## the gas-phase dissociative ionization e⁻ + aniline → C6H6N⁺ (SMILES [NH]c1ccccc1) + H + 2 e⁻
ωB97M-V//ωB97X-D3(BJ) results
thermochemical threshold Eth(0 K): 11.85 eV

## gaseous AlHCl, name: chlorohydridoaluminium
ωB97M-V//ωB97X-D3(BJ) results
remark: not checked against measurements
vertical IP: 8.18 eV
vertical electron affinity: 1.20 eV
electron affinity (adiabatic): 1.65 eV
VDE of the anion: 1.97 eV

## monoclinic hafnia [P21/c], (Si(Hf) + Sn(Hf)) complex, charge 0, atom: Si with 4 O at 1.65 to 1.69 Å, part of the defect
DFT-r2SCAN results
Si Bader charge q (ground state): 3.15 e

## amorphous In-Ga-Zn oxide (In:Ga:Zn = 2:1:1), Zn atom (bonded to 5 O at 1.98 to 2.20 Å), defect-free, quenched sample 4
HSE06 on r2SCAN geometries results
remark: such values missed their lab check; a learned potential made the glass
⁶⁷Zn quadrupole coupling constant (C_Q): -20.0 MHz

## hexagonal lanthana, Se(O), site 1a, local environment La: 6, O: 6, mean bond length at the site 2.94 Å
DD-RSH-CAM results
remark: not converged with the cell's size; r2SCAN misplaces the host's 4f levels; the host's gap may be too wide
acceptor ionization energy (0/-1): 5.63 eV
acceptor level (0/-1) below Ec: 0.65 eV

## dissociation of adsorbed SiH3OC(CH3)(CHC(CH3)(O)) into adsorbed SiH2OC(CH3)(CHC(CH3)(O)) and an adsorbed H atom on the Si-terminated (111) surface of CoSi2
harmonic transition-state theory on optB88-vdW//rev-vdW-DF2 results
remark: the same calculation in rev-vdW-DF2 missed its lab check on barriers; a lower, chelated state may have been missed; the saddle is mainly another motion than the bond's breaking
log10 kf(200 °C) in s⁻¹: 8.7
log10 kf(300 °C) in s⁻¹: 9.2
log10 kf(400 °C) in s⁻¹: 9.6

## reaction Ru(cymene)(chd)* + O* → Ru(cyclo[C(CH(CH3)2)CHCHC(CH2)CHCH])(chd)* + OH* on Ru(0001), chd: 1,3-cyclohexadiene, cymene: p-cymene
harmonic transition-state theory on RPBE//rev-vdW-DF2 results
log10 k_fwd (s⁻¹ per site, unit coverages) at 200 °C: -0.8
log10 k_fwd (s⁻¹ per site, unit coverages) at 300 °C: 1.6
log10 k_fwd (s⁻¹ per site, unit coverages) at 400 °C: 3.3
log10 of the backward rate constant in site⁻¹ s⁻¹ at 300 °C and unit coverages: -8.2

## gaseous Mo(C2H4)(CO)⁺, sextet, cation of: carbonyl(ethylene)molybdenum
PBE0-D3(BJ)//ωB97X-D3(BJ) results
remark: the doublet is spin-contaminated, so the true gap may differ much; a ground state's spin is unsure
ΔE_elec (doublet − sextet): 0.46 eV

## bare molybdenum(110), reaction MoCl5 → MoCl4* + Cl* at a full inhibitor layer of tris(dimethylamino)(methyl)silane (bound by SiMe(NMe2)3 → SiC5H15N2* + C2H6N*; 1.3 per nm²), in-plane cell area 1.54 nm²
r2SCAN+rVV10 results
remark: not checked against measurements; the inhibitors move aside, over an unknown barrier
reaction energy from the separated reactants to the adsorbed products: -3.05 eV

## single Ru adatom on Co(0001) with 0.25 ML Mo substituted into the top layer
transition-state theory on r2SCAN+rVV10 with RPBE's prefactor results
remark: not checked against measurements; functionals disagree on its spin; the added element's arrangement is assumed
adatom hop rate per path along the easy diffusion direction at 25 °C: 1.1e+08 s⁻¹
adatom hop rate per path along the easy diffusion direction at 100 °C: 8.1e+08 s⁻¹
adatom hop rate per path along the easy diffusion direction at 250 °C: 8.3e+09 s⁻¹
adatom hop rate per path along the easy diffusion direction at 400 °C: 3e+10 s⁻¹

## t-ZrO2 (101) slab in vacuum (P42/nmc, 2 cation layers), both surfaces with 4 × (2 F in place of one O) per 45 Å² cell each, indexed to a 3.6 Å × 3.6 Å × 5.2 Å cell
one-shot HSE06 on r2SCAN+rVV10 orbitals and geometries results
remark: not checked against measurements; the film left that phase as it relaxed, and what it became depends on the search; the phase may yet survive in DFT; the k-mesh can miss a band edge
ionisation energy (mean of both faces): 10.54 eV
mean of the top- and bottom-surface EAs: 4.08 eV
theoretical electronic band gap (counting any surface states): 6.45 eV

## bixbyite indium(III) oxide [Ia-3], C(O), charge +2, C1 symmetry, local vibrational mode: the highest of 3, mainly a stretch of O-C
PBEsol at r2SCAN's lattice results
remark: its lab check passed, but had no case like this
vibrational frequency in the harmonic approximation: 1408 1/cm

## gaseous Fe(dmae)2, dmae: 2-dimethylaminoethoxo
PBE0-D3(BJ) results
remark: a ground state's spin is unsure
ET − EQ: 34.4 kJ/mol
energy of the broken-symmetry singlet relative to the quintet: 82.2 kJ/mol

## the reaction C2H4* → 2 CH2* on N/Ti-terminated TiN(100)
harmonic transition-state theory on RPBE//rev-vdW-DF2 results
remark: the reactant is unbound in this method, so this means little
log10 kf(200 °C) in s⁻¹: -15.2
log10 kf(300 °C) in s⁻¹: -10.4
log10 kf(400 °C) in s⁻¹: -7.1

## AlH2(NiPr2)⁻(g) → AlH(NiPr2)⁻(g) + H(g)
ωB97M-V//ωB97X-D3(BJ) results
remark: not checked against measurements; the ion is at best metastable
reaction energy for dissociation at 0 K: 2.39 eV

## α-quartz SiO2 [P3221], interstitial Ir, net spin 0 μB at charge -1 and 1 μB at charge -2, in a metastable form at charge -2
DFT-r2SCAN results
remark: one charge would lose its carrier to a band; such values missed their lab check
structural relaxation energy of the q = -1 state from the atomic positions of the q = -2 state: 1.62 eV

## wurtzite GaN co-doped with Sr (25% of cation sites) and Zr (25% of cation sites), fully relaxed Ga24Sr12Zr12N48 supercell, one special quasi-random structure
r2SCAN+rVV10 results
remark: not checked against measurements
ε11^S (static, ⊥ c): 14.71
static dielectric constant along c at fixed strain: 17.87

## fluorinated bixbyite Y2O3(111), with 3.1 bridging F per nm²
r2SCAN+rVV10 results
remark: a thin slab's edges, which may be those of its other face
E_VBM − E_vac: -6.03 eV
energy of the bottom of the conduction band, with the vacuum level as zero: -1.80 eV

## amorphous In-Ga-Zn oxide (In:Ga:Zn = 3:1:2), O atom (bonded to 3 In and 1 Ga; 3.36 Å from the defect) at an O vacancy holding two H (charge 0; as two H on metals; the missing O was bonded to 1 In, 1 Ga and 2 Zn; nearest metals Zn at 1.9 Å, Ga at 1.9 Å, Zn at 2.2 Å, In at 2.8 Å and Ga at 3.4 Å)
DFT-r2SCAN results
remark: not checked against measurements; a learned potential made the glass; with the core hole its sign may differ
initial-state O 1s core-level binding energy shift relative to the O average in the defect-free film: -0.07 eV
initial-state ΔBE(O 1s) vs. the same atom without the defect: 0.08 eV

## amorphous InGaZnO4 of low density (5.24 g/cm³), Ga atom (bonded to 5 O; 3.87 Å from the defect) at an O vacancy holding one H (charge -1; as H on metal; the missing O was bonded to 2 In and 2 Zn; nearest metals In at 1.7 Å, Zn at 1.8 Å, In at 2.1 Å, Zn at 2.3 Å and Ga at 3.4 Å)
LAK on r2SCAN geometries results
remark: such values missed their lab check; a learned potential made the glass; it may ionize in a larger cell; metals trap two of the electrons, and in HSE06 such forms are almost never as stable as charge +1
NQCC C_Q for Ga-71: -18.0 MHz

## CaCu5 [P6/mmm]
TASK results
remark: not checked against measurements
G/A (ballistic) across (0001): 0.942 ×10¹⁵ S/m²
G/A (ballistic) across (10-10): 0.609 ×10¹⁵ S/m²
G/A (ballistic) across (11-20): 0.625 ×10¹⁵ S/m²
G/A (ballistic) across (10-11): 0.855 ×10¹⁵ S/m²
orientation-averaged ballistic conductance per unit area: 0.754 ×10¹⁵ S/m²

## CuAl(111) surface [C2/m], outer planes as cut: Al2/Cu2/Al2/Cu at depths of 0.0/0.4/0.7/1.5 Å, axes: 12.1 × 4.1 × 6.9 Å
r2SCAN+rVV10//rev-vdW-DF2 results
remark: not checked against measurements
work function Φ: 4.36 eV

## surface decomposition of CH3O* to CH3* + O* on the Al termination of θ-CuAl2(001)
rev-vdW-DF2 results
remark: not checked against measurements
energy of reaction with all species adsorbed separately: -1.47 eV

## wurtzite GaN with Sc on 50% of the cation sites, (0001) film at +2% biaxial strain, one quasi-random Ga24Sc24N48 cell, single domain
DFT-PBEsol results
remark: not checked against measurements
elastic modulus C11: 248 GPa
elastic modulus C12: 144 GPa
elastic modulus C13: 122 GPa
elastic modulus C33: 115 GPa
elastic modulus C44: 92 GPa